Tm₅Si₃C in P6₃/mcm | r2SCAN meta-GGA | density 8.33 g/cm3 | energy relative to competing phases 32 meV atom⁻¹ | electronic DOS g(EF) 0.65 per eV per atom
NaRuSb in P4/nmm | r2SCAN meta-GGA | density 6.11 g/cm3 | energy relative to competing phases 34 meV atom⁻¹ | cohesive energy 3.62 eV/atom | electronic DOS g(EF) 0.29 per eV per atom
MoBeB in Cmcm | r2SCAN meta-GGA | density 6.16 g/cm3 | cohesive energy 5.27 eV/atom | electronic DOS g(EF) 0.637 per eV per atom
LiCo₂GeO₅ in P1̄ | r²SCAN+U | density 5.31 g/cm3 | energy relative to competing phases 75 meV atom⁻¹
Na₃SbTe₃ in P31m | r²SCAN+rVV10 | density 4.11 g/cm3 | energy relative to competing phases 138 meV atom⁻¹ | cohesive energy 2.60 eV/atom
Ti2MoN3 in P-62m | r2SCAN meta-GGA | density 6.64 g/cm3 | cohesive energy 6.23 eV/atom | electronic DOS g(EF) 0.55 per eV per atom
Ca₂ZrO₄ in Cmc2₁ | r2SCAN meta-GGA | density 4.22 g/cm3 | energy relative to competing phases 47 meV atom⁻¹ | cohesive energy 6.48 eV/atom
MgAl₂Se₄ in I4̄ | r²SCAN+rVV10 | density 3.72 g/cm3 | cohesive energy 4.02 eV/atom
YAcO₂Cl₂ in Pmma | r2SCAN meta-GGA | density 5.95 g/cm3 | energy relative to competing phases 30 meV atom⁻¹ | cohesive energy 6.09 eV/atom
RhTe₆I₃ in R3̄c | r²SCAN+D4 | density 5.94 g/cm3 | energy relative to competing phases -37 meV atom⁻¹
Ho₂Tl in P6₃/mmc | DFT (PBE) | density 10.54 g/cm3 | energy relative to competing phases 20 meV atom⁻¹ | electronic DOS g(EF) 1.21 per eV per atom
Cr2IrB2 in Pnnm | r2SCAN meta-GGA | density 10.36 g/cm3 | energy relative to competing phases 18 meV atom⁻¹ | cohesive energy 5.65 eV/atom | electronic DOS g(EF) 0.42 per eV per atom
Mg₂Al₂Te₂S₃ in Imm2 | r²SCAN+rVV10 | density 3.22 g/cm3 | energy relative to competing phases 89 meV atom⁻¹ | cohesive energy 3.91 eV/atom
Cu₃Fe₂CrO₆ in C2/m | r²SCAN+U | density 5.53 g/cm3 | energy relative to competing phases 6 meV atom⁻¹
HeK₂SiF₆ in Fm3̄m | r²SCAN+rVV10 | density 2.80 g/cm3 | energy relative to competing phases 22 meV atom⁻¹ | cohesive energy 4.29 eV/atom
lithium disilicate in Ccc2 | DFT (PBE) | density 2.37 g/cm3 | energy relative to competing phases -3 meV atom⁻¹ | cohesive energy 5.73 eV/atom [measured: density = 2.454 g/cm³ (orthorhombic)]